First-principles data

With r2SCAN meta-GGA, we obtain for Hf$_{2}$Hg [I4/mmm] an average QTAIM charge of Hg of -1.35 e.